DFT results

tetragonal CdZnSi2As4 (I-4, tetragonal), mercury substitutional on zinc (Hg(Zn)), sublattice concentration 1/8 by DFT (r2SCAN) → substitution energy E_sub 0.90 eV
Ta3W2Mo2P7 (P3m1) by DFT-PBEsol → density of states within about 0.4 eV of the Fermi energy 0.350 states/eV per atom
trigonal Cr2WMoN4 (P3m1, trigonal), tin substitutional on chromium (Sn(Cr)) (site 2 of 4), doped with 25% tin by HISS → density of states within about 0.4 eV of the Fermi energy 0.220 states/eV per atom, spin polarisation near the Fermi level -26.31 %, net μ_spin per cell 7.867 Bohr magnetons, largest on-site spin moment 2.607 Bohr magnetons
ScGa2F9 (P-3m1) by DFT (LDA) (remark: doubtful: it includes the strain energy of another functional's geometry) → heat of formation -3.24 eV atom⁻¹
monoclinic W3MoSe3Te5 (Cm, monoclinic), tantalum substitutional on tungsten (Ta(W)) (site 2 of 3), sublattice concentration 1/6 by r²SCAN+rVV10 (remark: doubtful: the moment doesn't fit the electron count, so bands are partly filled on this k-mesh) → net μ_spin per cell 0.750 Bohr magnetons, largest on-site spin moment 0.166 Bohr magnetons
tetragonal La3Fe2N3P2 (I4/mmm, tetragonal) by DFT-PBEsol → computed bandgap 0.00 eV
orthorhombic Zr3GeO(100) surface (Cmcm, orthorhombic), 5.3 Å slab by DFT (LDA) → work function φ 3.60 eV
Hf4S2Se5Te (Pm), Bi substituting for Se (site 4 of 5), 1 in 20 by r²SCAN+D3(BJ) → computed electronic gap between occupied and empty levels 0.000 eV
Ba2ZnIn (Fm-3m) by hybrid DFT (HSE06) → density of states within about 0.2 eV of the Fermi energy 0.730 states/eV per atom, ⟨vF⟩ 5.060 10⁵ m/s
tetragonal Ti3Ta2NbRu6 (I4mm, tetragonal), neutral titanium on the ruthenium site (Ti(Ru)) (site 2 of 3), 24-atom cell, μi = μi(pure element) by r²SCAN+SOC → energy of formation 0.10 eV
tetragonal SrRuPF (P4/nmm, tetragonal) by HISS → density of states within about 0.2 eV of the Fermi energy 0.147 states/eV per atom
rhombohedral Pb2CGe (R3m, rhombohedral) by DFT (r2SCAN) → average volume per atom 25.2 Å^3/atom
monoclinic InAl2P2As(010) surface (Cm, monoclinic), 8.0 Å slab by DFT (r2SCAN) → specific surface energy 0.84 J/m^2
monoclinic BaSF(100) surface (C2/m, monoclinic), 11.7 Å slab by DFT (r2SCAN) → specific surface energy 0.70 J/m^2
orthorhombic SnSeTe (Pnma, orthorhombic) by DFT (r2SCAN) → a-axis length 16.52 Å, b-axis length 4.079 Å, lattice constant c 6.046 Å
orthorhombic La2YRhPd2Sn3 (Amm2, orthorhombic) by DFT-PBEsol → Debye temperature (elastic) 263.5 K
orthorhombic Ba3CaTe2Se2 (Cmmm, orthorhombic) by PET-MAD-S 1.6 (machine-learned potential) → modulus of rigidity (Hill average) 22.15 GPa, Young's modulus (Voigt–Reuss–Hill average) 55.09 GPa, ω_max(Γ) of the simulation cell 191.1 1/cm, formation energy referenced to the Cmmm phases of Ba3CaSe4 and Ba3CaTe4 47.59 meV atom⁻¹, Voigt-Reuss-Hill Poisson ratio ν_VRH 0.244, longitudinal acoustic velocity (polycrystalline average) 3.696 km/s
rhombohedral YRuCo2Ga4 (R-3m, rhombohedral), tin substitutional on gallium (Sn(Ga)) (13-fold site), sublattice concentration 1/16 by BEEF-vdW (remark: doubtful: it includes the strain energy of another functional's geometry) → substitution energy E_sub 0.78 eV
trigonal Zr2N (P-3m1, trigonal) by DFT-PBEsol → average volume per atom 16.0 Å^3/atom
orthorhombic Y4PtAl3 (Pmm2, orthorhombic), neutral aluminum vacancy defect (v(Al)) (site 1 of 3), 32-atom host supercell by DFT (r2SCAN) → density of states within about 0.4 eV of the Fermi energy 0.765 states/eV per atom
rhombohedral SnHgSe2 (R3m, rhombohedral), 2D slab, number of layers: 1 by rVV10 (remark: doubtful) → CBM depth below vacuum 4.75 eV
cubic NaBa4B3N6 (Im-3m, cubic), neutral sodium on the barium site (Na(Ba)), 28-atom host supercell by r²SCAN+D3(BJ)-ATM → computed widest DOS gap near the Fermi level EF 2.617 eV, computed electronic gap between occupied and empty levels 0.000 eV
tetragonal La2PoTe (P4/mmm, tetragonal) by rev-vdW-DF2 → density of states within about 0.4 eV of the Fermi energy 0.583 states/eV per atom, formation energy referenced to the Fm-3m phases of LaPo and LaTe 8.082 meV atom⁻¹
La3ZnO (Imma), neutral Zn vacancy, 30-atom cell, from the pure elements by PET-OMat-S (machine-learned potential) → energy of formation 1.70 eV